Computed values

When Rb3KS2 (P-4m2) is calculated with hybrid DFT (HSE06), the lattice constant a is 5.447 Å, the lattice constant c is 7.702 Å, the density is 2.614 g/cm³ and the mean distance to the nearest neighbour is 3.327 Å.
We ran mBEEF on Al2 Lu1 Si2 (P3̄m1) (+1.6% biaxial (0001) strain at constant perpendicular cell length) and found that its density of states within about 0.2 eV of the Fermi level is 0.270 states/eV per atom, its energy relative to the unstrained cell is 8.374 meV/atom and its mean in-plane stress, positive in tension is 5.161 GPa.
When K1 Rb1 Sb2 Zn2 (P3̄m1) is calculated with DFT (r2SCAN), the energy of formation is -0.5 eV per atom.
We ran MGGAC on Hf2 Se6 Sn1 (P3̄m1) (biaxial ε∥ = +1%, (0001) plane) and found that its calculated band gap is 1.3 eV.
We ran DFT-PBEsol on Br6 Li1 Na1 Sn2 (R3) and found that its bulk modulus is 18 GPa.
We ran DFT (r2SCAN) on Hf1 Ru1 Zr1 (I4mm) and found that its energy of formation is -0.5 eV per atom.
When Hg1 Mg3 Se4 (R3̄m) is calculated with DFT-PBEsol, the energy of formation is -0.9 eV per atom.
When Al5 In1 N4 P2 (P3m1) is calculated with MS1, the density of states within about 0.4 eV of the Fermi level is 0.111 states/eV per atom.
We ran r2SCAN+D4+SOC on Au1 Ba3 Sr1 Zn1 (Pmm2) and found that its energy of formation is -0.2 eV per atom.
When Ba2Au3Ga (Pmm2) is calculated with PET-OMAD-S (machine-learned potential), the lowest optical phonon at the zone centre (negative if imaginary) is 48.97 cm⁻¹.
We ran Stillinger-Weber (force field) on Cd3 Se1 Te3 Zn1 (R3m) and found that its lowest optical phonon at the zone centre (negative if imaginary) is 39.60 cm⁻¹.
When Mo2 V3 (Fmmm) is calculated with DFT (r2SCAN), the volume is 14 Å³ per atom.
We ran M06-2X on F6 N1 O2 Os1 (Cmmm) (P = 6 GPa) (remark: doubtful: differences from other cells or methods may come from unequal k-meshes, smearings or other settings) and found that its largest spin moment on one atom is 2.564 μB.
We ran hybrid DFT (HSE06) on NiAs-type TiSe (P63/mmc) (-2% biaxial strain in the (11-20) plane) (remark: doubtful) and found that its mean Fermi velocity is 3.368 10⁵ m/s.
When Fe₂Si (diiron silicide) (P3̄m1) (+1% biaxial (0001) strain at constant perpendicular cell length) is calculated with WC, the net moment is 0.7 μB per atom.
When Li1 Pt1 Sc1 Sn1 (F4̄3m) is calculated with DFT (LDA), the mean electron mass is 1.89 electron masses.